Simulation summary

According to PBEsol, orthorhombic FeGaIr [Pnma, no. 62] has a self-consistently computed anisotropy field Ba with the PBEsol functional of 10.3 T, a dimensionless magnetic hardness parameter from a self-consistent PBEsol calculation of 2.48, a (BH)_max upper bound (PBEsol, self-consistent) of 139 kJ/m³ and a PBEsol-calculated μ_0M_s of 0.83 T.